Simulation summary

orthorhombic Na₂AuBi [Cmcm], temperature: 600, carriers: electrons, doping: 19 | AMSET in r²SCAN with spin-orbit coupling | AMSET thermopower at n = 10¹⁹ cm⁻³ and T = 600 K -265 μV/K